Computed values

Q: What does LAK on r2SCAN geometries give for an O atom (bonded to 2 In and 2 Zn at 2.00 to 2.13 Å) in amorphous ternary oxide containing indium and zinc in a mole ratio of 1 to 1 (defect-free, quenched sample 6) (remark: such values missed their lab check; a learned potential made the glass)?
A: The ¹⁷O quadrupole coupling C_Q (eQV_zz/h) is 3.15 MHz.

Q: What does DFT (r2SCAN) give for an O atom (bonded to 1 In and 2 Ga; 3.77 Å from the defect) at interstitial H (charge -1; as a hydroxyl; nearest metals Zn at 2.4 Å, Ga at 2.6 Å, In at 2.7 Å, In at 2.8 Å and Ga at 3.0 Å) in amorphous In-Ga-Zn-O (In:Ga:Zn = 2:3:1) (remark: such values missed their lab check; a learned potential made the glass; it may ionize in a larger cell; metals trap two of the electrons, and in HSE06 such forms are almost never as stable as charge +1)?
A: The ¹⁷O quadrupole coupling C_Q (eQV_zz/h) is 5.24 MHz and the EFG asymmetry parameter η is 0.27.

Q: What does LAK on r2SCAN geometries give for an O atom (bonded to 2 In and 2 Zn at 1.98 to 2.23 Å) in amorphous ternary oxide containing indium and zinc in a mole ratio of 1 to 3 (defect-free, quenched sample 7) (remark: such values missed their lab check; a learned potential made the glass)?
A: The ¹⁷O quadrupole coupling C_Q (eQV_zz/h) is 2.04 MHz.

Q: What does DFT (r2SCAN) give for an O atom (bonded to 2 In and 1 Ga; 2.96 Å from the defect) at interstitial H (charge -1; as H on metal; nearest metals In at 1.9 Å, In at 2.2 Å, In at 2.7 Å, In at 2.8 Å and Ga at 2.9 Å) in amorphous In-Ga-Zn-O (In:Ga:Zn = 3:2:1) (remark: such values missed their lab check; a learned potential made the glass; usually not the lowest form at this charge)?
A: The ¹⁷O quadrupole coupling C_Q (eQV_zz/h) is 4.90 MHz and the EFG asymmetry parameter η is 0.62.

Task: estimate the LAK on r2SCAN geometries result for an O atom (bonded to 1 In, 1 Ga and 1 Zn at 1.83 to 2.09 Å) in amorphous In-Ga-Zn-O (In:Ga:Zn = 1:4:1) (defect-free, quenched sample 5) (remark: such values missed their lab check; a learned potential made the glass).
Answer: ¹⁷O quadrupole coupling C_Q (eQV_zz/h) 4.84 MHz

Task: estimate the r2SCAN with semicore states result for an O atom (bonded to 4 Zn at 1.86 to 2.08 Å) in amorphous ternary oxide containing gallium and zinc in a mole ratio of 1 to 5 (defect-free, quenched sample 4) (remark: such values missed their lab check; a learned potential made the glass).
Answer: ¹⁷O quadrupole coupling C_Q (eQV_zz/h) 2.78 MHz

Q: What does HSE06 on r2SCAN geometries give for an O atom (bonded to 4 In; 3.08 Å from the defect) at interstitial H (charge +1; as a hydroxyl; nearest metals In at 2.6 Å, Ga at 2.7 Å, In at 2.7 Å, In at 2.8 Å and In at 2.8 Å) in amorphous In-Ga-Zn oxide (In:Ga:Zn = 3:1:1) (remark: such values missed their lab check; a learned potential made the glass; the sign means little, as η is near 1)?
A: The ¹⁷O quadrupole coupling C_Q (eQV_zz/h) is 1.38 MHz.

Task: estimate the r2SCAN with semicore states result for an O atom (bonded to 2 In and 1 Zn at 1.94 to 2.08 Å) in amorphous In-Zn oxide (In:Zn = 2:1) (defect-free, quenched sample 6) (remark: such values missed their lab check; a learned potential made the glass).
Answer: ¹⁷O quadrupole coupling C_Q (eQV_zz/h) 4.88 MHz

Task: estimate the r2SCAN with semicore states result for an O atom (bonded to 3 Ga at 1.83 to 2.01 Å) (the 5th highest in coupling of 5 such) in Ga₂O₃ in the amorphous phase (defect-free, quenched sample 6) (remark: such values missed their lab check; a learned potential made the glass).
Answer: ¹⁷O quadrupole coupling C_Q (eQV_zz/h) 4.60 MHz

Q: What does r2SCAN with semicore states give for an O atom (bonded to 2 In and 2 Zn at 2.00 to 2.18 Å) in amorphous In-Ga-Zn oxide (In:Ga:Zn = 2:1:3) (defect-free, quenched sample 6) (remark: such values missed their lab check; a learned potential made the glass)?
A: The ¹⁷O quadrupole coupling C_Q (eQV_zz/h) is 1.75 MHz.

Q: What does LAK on r2SCAN geometries give for an O atom (bonded to 4 Zn; 3.42 Å from the defect) at an O vacancy (charge +2; the missing O was bonded to 2 In and 2 Zn; nearest metals In at 2.2 Å, Zn at 2.2 Å, In at 2.3 Å, Zn at 2.8 Å and Zn at 3.4 Å) in amorphous ternary oxide containing indium and zinc in a mole ratio of 1 to 2 (remark: such values missed their lab check; a learned potential made the glass)?
A: The ¹⁷O quadrupole coupling C_Q (eQV_zz/h) is -3.16 MHz.

Q: What does HSE06 on r2SCAN geometries give for an O atom (bonded to 3 Ga; to 2 Ga and 1 Zn without the defect; 2.29 Å from the defect) at an O vacancy holding two H (charge +2; as one H on metal and a hydroxyl; the missing O was bonded to 3 Ga; nearest metals Ga at 1.9 Å, Ga at 2.0 Å, Ga at 2.1 Å, Zn at 3.0 Å and Ga at 3.1 Å) in amorphous ternary oxide containing gallium and zinc in a mole ratio of 5 to 1 (remark: such values missed their lab check; a learned potential made the glass)?
A: The ¹⁷O quadrupole coupling C_Q (eQV_zz/h) is 7.41 MHz.